Simulation summary

At the rev-vdW-DF2 level, OC(O)CC(O)CF2O on Cu(111) shows a shortest bond from adsorbate O to surface Cu of 1.99 Å, a shortest bond from adsorbate C to surface Cu of 1.98 Å, a longest O-C bond length within the adsorbate of 1.38 Å, a longest C-C bond length within the adsorbate of 1.56 Å and a C-F bond length within the adsorbate of 1.37 Å.